Calculated properties

According to transition-state theory on r²SCAN+rVV10 (no better than guessing on published processes), the initial uptake of bis(tert-butylimido)bis(dimethylamido)molybdenum after the inhibitor acetylacetone (enol) (100 Pa; a layer with a one-molecule gap in each cell wherever it stays) on bare Mo(110) vs. amorphous Si₃N₄, NH₂ and NH densities 4.3 and 4.3 nm⁻² (precursor at 10 Pa) (remark: this method missed its lab check on sticking probabilities; first steps on ideal surfaces, not a film's selectivity; one patch of a glass that a learned potential made; the limits are for a further step that takes 1 s or no time; the slab has a lower form; this approach missed its lab check on selectivity; uptake on Mo(110) may be too low) has a lower limit of log10 of the uptake rate on Mo(110) over that on Si3N4 (350 °C) of -12.5 and a upper limit of log10 of the uptake rate on Mo(110) over that on Si3N4 (350 °C) of -11.1.